Calculated properties

gaseous isoprene, name: 2-methyl-1,3-butadiene | binary-encounter-Bethe (BEB) theory on G0W0 levels//ωB97X-D3(BJ) (remark: not checked against measurements) | total electron-impact ionization cross section at 10 eV 0.180 Å² | total electron-impact ionization cross section at 12 eV 0.625 Å² | total electron-impact ionization cross section at 15 eV 1.89 Å² | total electron-impact ionization cross section at 20 eV 4.80 Å² | total electron-impact ionization cross section at 30 eV 9.14 Å² | total electron-impact ionization cross section at 50 eV 12.6 Å²
elementary step RuCl2(CO)3* → RuCl2(CO)2* + CO* on Ru(0001) at an B precoverage of 23.6 nm⁻², slab cell with a surface area of 1.02 nm² | harmonic transition-state theory on RPBE//rev-vdW-DF2 (remark: the layer has a lower arrangement that the search missed; the barrier may be too high, as the path starts above the reactants' lowest state; the saddle has no imaginary mode on a rigid slab; the search may have missed a lower arrangement of the layer; a lower path, on which other bonds change too, may exist; may be too fast, as any rise to the separated fragments isn't counted) | log10 of the reaction probability per collision from the gas (300 °C) -4.2
wurtzite AlN, Hf replacing Al neighboring a N-site vacancy, charge -1, spin 1/2, about C1 symmetry, nucleus: Al with 3 N at 1.92 to 1.95 Å, 2.76 Å from the atom with the most spin | HSE06 (remark: the isotropic part lacks core polarization) | principal ²⁷Al hyperfine value (smallest in size) -40.5 MHz | principal ²⁷Al hyperfine value (middle in size) -46.7 MHz | principal ²⁷Al hyperfine value (largest in size) -51.4 MHz
amorphous Ga-Zn mixed oxide with a molar Ga-to-Zn ratio of 1:1, O atom (bonded to 1 Ga and 2 Zn; 2.58 Å from the defect) at interstitial H (charge -1; as H on metal; nearest metals Zn at 1.6 Å, Zn at 2.0 Å, Zn at 3.2 Å, Ga at 3.2 Å and Zn at 3.5 Å) | r2SCAN (remark: not checked against measurements; a learned potential made the glass; usually not the lowest form at this charge; without the cell's charged background, about 0.2 eV higher per unit of positive charge; with the core hole its sign may differ) | initial-state O 1s binding-energy shift (relative to its element's mean in the defect-free film) -0.54 eV | initial-state O 1s binding-energy shift (relative to the same atom without the defect) -0.17 eV
(11-20) surface of α-AlF3, reaction Al* + F* + HBr(g) → AlBr* + HF(g) at a top Al atom (originally bonded to 5 F), 1.39 nm² slab cell | RPBE//r²SCAN+rVV10 (remark: not checked against measurements) | reaction energy of the ligand's uptake 0.42 eV
gaseous Ga(O2CH), name: (formato)gallium | binary-encounter-Bethe (BEB) theory on G0W0 levels//ωB97X-D3(BJ) (remark: not checked against measurements) | total electron-impact ionization cross section at 10 eV 0.0617 Å² | total electron-impact ionization cross section at 12 eV 0.397 Å² | total electron-impact ionization cross section at 15 eV 1.20 Å² | total electron-impact ionization cross section at 20 eV 2.81 Å² | total electron-impact ionization cross section at 30 eV 5.24 Å² | total electron-impact ionization cross section at 50 eV 7.58 Å²
α-quartz SiO2(0001), initially bare and closed by siloxane bridges, with 0.7 HCl per nm² added, recoil ejection of SiCl from the surface, outward momentum normal to the surface imparted to the entire SiCl moiety, attached via 3 Si–O bonds with its Si lying 1.94 Å beneath the topmost atom, 1.44 nm² simulation cell, 0 K | HSE06 on r²SCAN geometries (remark: not checked against measurements) | frozen-atom removal energy (to take neutral SiCl far away with every atom frozen) 15.54 eV
ZrSiO4 (I41/amd), F on O's site next to a vacancy of Zr, charge 0, spin 1/2, about C1 symmetry, nucleus: F with 1 Si at 1.62 Å and 1 Zr at 2.48 Å, part of the defect, 3.17 Å from the atom with the most spin | PBEsol on HSE06 geometries (remark: this charge is never the stable one; in a test radical the isotropic part was over 25% off the all-electron value) | isotropic ¹⁹F hyperfine coupling a -2.22 MHz | axial ¹⁹F hyperfine coupling b (A∥ = a + 2b) 1.94 MHz
slab model of the antipolar orthorhombic Pbca HfO2 (100) surface (free-standing, 6 cation layers), 10.0 × 5.2 × 5.0 Å cell setting, -1.5% equibiaxial strain, adsorbate-free | r²SCAN+rVV10 (remark: not checked against measurements; it may have no barrier to the lower form; only metastable) | surface stress along the cell's 4.97 Å edge (positive if tensile) 1.24 N/m | surface stress perpendicular to the cell's 4.97 Å edge (positive if tensile) 3.25 N/m | magnitude of the shear surface stress along the cell's 4.97 Å edge 1.82 N/m
gaseous Rh(Me-amd)(CO), name: carbonyl(N,N'-dimethylacetamidinato)rhodium | G0W0@ωB97X-D3(BJ)//ωB97X-D3(BJ) (remark: not checked against measurements) | binding energy of occupied level 19 (counted from the highest, with levels of like energy grouped) 23.1 eV | binding energy of occupied level 20 (counted from the highest, with levels of like energy grouped) 23.9 eV | binding energy of occupied level 21 (counted from the highest, with levels of like energy grouped) 26.7 eV | binding energy of occupied level 22 (counted from the highest, with levels of like energy grouped) 29.3 eV | binding energy of occupied level 23 (counted from the highest, with levels of like energy grouped) 33.8 eV
amorphous InGaZnO4 of low density (5.53 g/cm³), O atom (bonded to 1 In, 1 Ga and 1 Zn; 3.37 Å from the defect) at two interstitial H from a split H2 (charge 0; as one H on metal and a hydroxyl; the metals nearest to either H are Zn at 1.7 Å, Zn at 1.7 Å, Zn at 2.3 Å, Ga at 2.4 Å and Ga at 2.6 Å) | r2SCAN (remark: not checked against measurements; a learned potential made the glass; with the core hole its sign may differ) | initial-state O 1s binding-energy shift (relative to its element's mean in the defect-free film) -0.19 eV | initial-state O 1s binding-energy shift (relative to the same atom without the defect) 0.07 eV
aqueous conversion of [WO3(C2H4NO2)(C2H5NO2)]⁻ (distorted octahedral, singlet, ligand bound by 1 amine N and 2 carboxyl O, protonated at amine N) to [WO2(C2H4NO2)(C2H5NO2)(OH)2]⁻ (octahedral, singlet, ligand bound by 1 amine N and 1 carboxyl O, protonated at amine N), balanced by liquid water; ligand, in any protonation state: glycinate | r²SCAN-D4/SMD//B3LYP-D4 with no outer waters (remark: not checked against measurements) | standard Gibbs energy change at 25 °C 15.1 kJ/mol
Co on the Si sublattice at the (101) twin in C54 TiSi2, solute loading 1.24 atoms nm⁻², a the shortest axis, c the longest | r2SCAN (remark: the functionals differ on the solute's moment) | magnetic moment of the Co solute 1.56 μB
wurtzite-structure ZnO with 4.17% cation-site occupancy by lanthanum and 2.08% charge-compensating metal-site vacancies, 0 GPa, one Zn45La2O48 quasirandom supercell, spatially uniform +P to −P switching through P6_3/mmc | LDA (remark: the same calculation in r2SCAN+rVV10 missed its lab check; real films switch at far lower fields) | intrinsic coercive field from the path's steepest slope (forward) 19.2 MV/cm | intrinsic coercive field from the path's steepest slope (backward) 20.7 MV/cm
YAG (Y3Al5O12) (Ia-3d, no. 230), B replacing Al, Wyckoff 24d, CN = 4 (O), d_avg = 1.77 Å | HSE06 | relaxation energy (electron capture at charge +1) 1.66 eV | mean phonon energy (electron capture at charge +1) 61 meV | lower bound on the Huang Rhys factor (electron capture at charge +1) 27.4 | classical barrier to nonradiative capture (electron capture at charge +1) 1.88 eV
a free-standing (001) film of 5 cation layers cut from β (C2/m) Ga2O3, indexed on a 12.2 × 3.0 × 5.8 Å cell, bare | one-shot HSE06 on r²SCAN+rVV10 orbitals and geometries (remark: not checked against measurements; the k-mesh can miss a band edge) | ionisation energy (face with the higher vacuum level) 9.26 eV | electron affinity (face with the higher vacuum level) 6.31 eV
reaction Mo(C6H6)2* → Mo(cyclo[CCHCHCHCHCH])(C6H6)* + H* on Mo/N-terminated β-Mo2N(001) | harmonic transition-state theory on optB88-vdW//rev-vdW-DF2 (remark: the same calculation in rev-vdW-DF2 missed its lab check on barriers; an adsorbate's ring lies on the surface, and has nearly left its metal) | log10 of the backward rate constant in s⁻¹ (300 °C, per site at unit coverages) -15.4
Ge(111), with one H on each top Ge atom, etch step I(g) → I (on its neighbour Ge), with the surface's Ge-Ge (the named bond) parted, which frees GeI3 (the first reaction of I• near the Ge-Ge back bond of (*Ge)GeI3), 1.25 nm² cell | rev-vdW-DF2//r²SCAN+rVV10 (remark: not checked against measurements; without the halogen atom's spin-orbit coupling) | adsorption energy before reaction (negative if bound) -0.64 eV | reaction energy (from the separated reactants to the product) -1.28 eV
zinc-blende BN, vanadium replacing B, -1 charge state, S = 3/2, near-C3v symmetry | PBEsol on HSE06 geometries | net spin on all the B atoms 0.59 electrons | net spin on all the N atoms 0.41 electrons | net spin on all the V atoms 2.00 electrons
amorphous InGaZnO_x (In/Ga/Zn molar ratio 1/4/1), Ga atom (neighbours O at 1.87, 1.88 and 1.90 Å; H at 1.59 Å; nearest metal In at 2.97 Å; 1.54 Å from the defect) at an O vacancy holding one H (charge -1; as H on metal; the missing O was bonded to 3 Ga; nearest metals Ga at 1.5 Å, Ga at 2.1 Å, Ga at 2.4 Å, Ga at 3.7 Å and Ga at 3.8 Å) | HSE06 ΔSCF on r²SCAN geometries (remark: not checked against measurements; a learned potential made the glass; metals trap two of the electrons, and in HSE06 such forms are almost never as stable as charge +1; without the cell's charged background, about 0.2 eV higher per unit of positive charge) | core-level Ga 2p binding-energy shift (relative to its element's mean in the defect-free film) -0.26 eV
W_Ga-H complex near the a-Al2O3/a-InGa3Zn2O8 interface, distance from interface 1 into the amorphous InGa3Zn2O8: 6.4 Å | r2SCAN (remark: one site in one model; includes a wider rearrangement of the stack; an unsure charge correction; not checked against measurements) | binding energy (positive if bound) relative to interstitial H 5.5 Å into the amorphous InGa3Zn2O8 (Fermi level at the VBM of amorphous InGa3Zn2O8) 0.23 eV | binding energy (positive if bound) relative to interstitial H 5.5 Å into the amorphous InGa3Zn2O8 (Fermi level at mid-gap of amorphous InGa3Zn2O8) 0.23 eV | binding energy (positive if bound) relative to interstitial H 5.5 Å into the amorphous InGa3Zn2O8 (Fermi level at the CBM of amorphous InGa3Zn2O8) 0.23 eV
(CH3)2NNH2 adsorbed on the Mo(110) surface precovered with 8.0 × 10^14 Cl atoms/cm², slab cell with a surface area of 1.12 nm² | RPBE//rev-vdW-DF2 (remark: the same calculation in rev-vdW-DF2 missed its lab check on clean surfaces; the layer rearranges into a higher form than its reference, and a lower one may exist) | adsorption energy (negative if bound) 0.75 eV | change in adsorption energy from the clean surface (positive if weaker) 1.37 eV
NH2/NH-terminated β-Si3N4(0001) (6.0 NH2 nm⁻², 6.0 NH nm⁻²), band of the antisymmetric C-H stretch of CH3 bonded to N (the higher in wavenumber of 2 such; 2 modes per cell) at the reacting site before the step N-Hf(NH2)(NMe2)2* + NH3 → N-Hf(NH2)2(NMe2)* + HNMe2 (earlier: Hf(NMe2)4 binds at N-H and loses NMe2 as HNMe2, then NH3 replaces the grafted group's NMe2 with NH2, releasing HNMe2), 1.5 nm² per periodic cell | rev-vdW-DF2 | mean length of the stretching bonds 1.103 Å
amorphous In2O3, O atom (bonded to 3 In; 2.67 Å from the defect) at an O vacancy (charge 0; the missing O was bonded to 3 In; nearest metals In at 1.9 Å, In at 2.0 Å, In at 2.3 Å, In at 2.5 Å and In at 3.4 Å) | LAK on r²SCAN geometries (remark: such values missed their lab check; a learned potential made the glass; it may ionize in a larger cell; includes a lasting rearrangement of the glass) | quadrupole coupling C_Q of ¹⁷O 5.32 MHz
the reaction Ir(EtCp)(cod)* → Ir(cod)* + (EtCp)* on Ir(100), cod: 1,5-cyclooctadiene | r²SCAN+rVV10//rev-vdW-DF2 (remark: the same calculation in rev-vdW-DF2 missed its lab check; DFT didn't follow the whole path) | activation barrier from the adsorbed reactant 0.09 eV | energy of the transition state relative to the gas-phase reactant -2.14 eV
initially bare hexagonal La2O3(0001) after adsorption of 3.3 HBr per nm², removal of one surface atom as H2O(g), 1.20 nm² slab cell | rev-vdW-DF2//r²SCAN+rVV10 (remark: not checked against measurements; a rebuilt layer, which a real surface needn't reach; an upper bound) | removal energy (at the easiest site found, with any ligands taken from the surface) 2.53 eV
gas-phase dissociation PCl2(hmds) → PCl(hmds) + Cl, hmds: bis(trimethylsilyl)amido | ωB97M-V//ωB97X-D3(BJ) (remark: not checked against measurements) | bond dissociation energy at 0 K 3.45 eV
tetragonal WSi2 (I4/mmm, no. 139), P hopping between interstitial positions, P replacing Si by kick-out, maximum-energy transition state for migration along [001], coordination of P: 2 Si + 2 W | r2SCAN | vibrational energy ħω of P in the fixed host (lower of two modes across the path) 49 meV | vibrational energy ħω of P in the fixed host (higher of two modes across the path) 65 meV
clean GaAs(110) surface, N atom (bonded to 2 H and N, and to Ga of the surface) of intact adsorbed N2H4, coverage = 0.74/nm2 | r²SCAN+rVV10 | shortest bond length N-H 1.02 Å | longest bond length N-H 1.03 Å | bond length N-N 1.44 Å | bond length N-Ga (to the surface) 2.10 Å | height above the adsorbate-free surface's top heavy atom 1.1 Å
hydroxylated monoclinic ZrO2(-111), with 4.5 bridging OH per nm², N atom (bonded to 2 C and Si; accepting an H bond from O) of intact adsorbed SiH2(NEt2)2, coverage 0.75 per nm² | r²SCAN ΔSCF on r²SCAN+rVV10 geometries (remark: its lab check passed, but had no case like this; a bond of the surface opens) | core-level N 1s binding energy (from the vacuum level of the adsorbate-free surface, calibrated to one measured line) 402.86 eV
a 3-atom Sn cluster on monolayer 1T-HfS2, unreacted with the surface | rev-vdW-DF2 (remark: the same calculation in r2SCAN+rVV10 missed its lab check) | energy of the heaped or upright form less the flat-lying form 0.56 eV
reaction W((CH3)3CN)2(N(CH3)2)2(g) + 6 O2(g) → W(s) + 12 CO(g) + 15 H2(g) + 2 N2(g) | RPBE//rev-vdW-DF2 (remark: this method missed its lab check, putting depositions too far uphill) | electronic reaction energy -5.10 eV | reaction free energy with each gas at 1 bar (200 °C) -23.12 eV | reaction free energy with each gas at 1 bar (300 °C) -26.12 eV | reaction free energy with each gas at 1 bar (400 °C) -29.14 eV